DFT results

When a W interstitial in monoclinic hafnium(IV) oxide in P21/c, #14 (total spin moment of 0 μB in the +2 charge state and 1 μB in the +1 charge state) is calculated with HISS, the configuration coordinate displacement ΔQ for the +2/+1 transition is 6.54 amu^½ Å and the maximum displacement of any atom between the q = +2 and q = +1 geometries is 0.37 Å.
When the complex formed by a substitutional Ca impurity at the Ga site and a H interstitial in β-gallium sesquioxide in C2/m, #12 (Ga site surrounded by 6 O atoms averaging 2.00 Å away, m_tot(q = +1) = 1 μB, m_tot(q = 0) = 0 μB) is calculated with r²SCAN (remark: one charge would lose its carrier to a band), the configuration coordinate displacement ΔQ for the +1/0 transition is 0.81 amu^½ Å and the maximum displacement of any atom between the q = +1 and q = 0 geometries is 0.04 Å.
We ran r²SCAN on the complex formed by a substitutional Al impurity at the Si site and a missing C atom in 4H-carborundum in P63mc, #186 (Si on h and C on k, m = 0 μB at charge -1, m = 1 μB at charge -2, q = -1 in a metastable configuration) (remark: the spin is unsure) and found that its configuration coordinate displacement ΔQ for the -1/-2 transition is 1.82 amu^½ Å and its maximum displacement of any atom between the q = -1 and q = -2 geometries is 0.21 Å.
We ran DD-r2SCAN on W on a lattice site in C (carbon) in Fd-3m, #227 (total spin moment of 0 μB in the -2 charge state and 1 μB in the -3 charge state) (remark: an unsure charge correction) and found that its configuration coordinate displacement ΔQ for the -2/-3 transition is 2.04 amu^½ Å and its maximum displacement of any atom between the q = -2 and q = -3 geometries is 0.13 Å.